Computed values

Compound  Symmetry  Case  Functional  Remark  Result
BaY2Si2O7F2  P-1  -  r²SCAN  -  average phonon frequency of the Ba atoms 105 cm-1; average phonon frequency of the Y atoms 192 cm-1; average phonon frequency of the Si atoms 590 cm-1; average phonon frequency of the O atoms 486 cm-1; average phonon frequency of the F atoms 261 cm-1
GaHg₂CuS₄  I4̄, #82  -  r²SCAN  -  DOS-weighted average phonon frequency ωav 179 cm-1; equivalent Debye temperature for the first phonon frequency moment 343 K; maximum phonon gap 57 cm-1; zero-point energy 33.3 meV/atom; specific heat capacity at constant volume cV (T = 298 K) 0.278 J/g·K
Y₃LaS₆  P2₁/m, #11  absolute temperature 600 K  r²SCAN  -  ω at 50% κph accumulation 49 cm-1; ω at 90% κph accumulation 124 cm-1
Cr₄GeSe₈  F4̄3m, #216  absolute temperature 300 K  r²SCAN  -  50% thermal conductivity accumulation frequency at 100 nm grain size 49 cm-1; 90% thermal conductivity accumulation frequency at 100 nm grain size 106 cm-1
LaAgGa2Al4  P4/mmm  -  r²SCAN  -  resistivity ρ at 300 K 29.0 μΩ cm
CaPdF4  I4/mcm  electrons  PBEsol on HSE06 bands  The power factor isn't converged with the carriers' mesh of wavevectors; At their thermal speed the carriers would travel less than 0.5 nm between collisions, so transport in bands, which the calculation assumes, doesn't hold  carrier drift mobility (300 K) 3.8 cm²/(V s); weighted carrier mobility at room temperature 27 cm²/(V s); D(300 K) 0.098 cm²/s; carrier momentum relaxation time τm at room temperature 4.3 fs; acoustic phonon contribution to resistivity (to the nearest 5%) 0.00; conductivity effective mass at room temperature 2.0 m0
C₅H₆O₄  P1̄, #2  -  r²SCAN+rVV10  -  specific heat capacity at constant volume cV (T = 298 K) 1.13 J/g·K
IrYBa₃O₆  R3̄c, #167  -  r²SCAN  -  phonon cutoff frequency 563 cm-1; frequency of the uppermost LO branch as q → 0 563 cm-1; DOS-weighted average phonon frequency ωav 268 cm-1; equivalent Debye temperature for the first phonon frequency moment 514 K; maximum phonon gap 0 cm-1; zero-point energy 49.8 meV/atom
CsGdZnTe3  Cmcm  -  r²SCAN+rVV10 and PBEsol  -  ωLO,max 194 cm-1
La₃B₂N₄  Immm, #71  -  r²SCAN  -  average phonon frequency of the La atoms 131 cm-1; average phonon frequency of the B atoms 698 cm-1; average phonon frequency of the N atoms 460 cm-1
FeTlCs₂F₆  Fm3̄m, #225  -  r²SCAN+U  -  computed energy band gap 2.99 eV
zircon-type VYO₄  -  n-type carriers  HSE06+SOC  -  thermopower at room temperature for a doping level of 1e+18 cm⁻³ -510 μV/K; thermopower at room temperature for a doping level of 1e+19 cm⁻³ -314 μV/K; thermopower at room temperature for a doping level of 1e+20 cm⁻³ -136 μV/K; thermopower at room temperature for a doping level of 1e+21 cm⁻³ -36 μV/K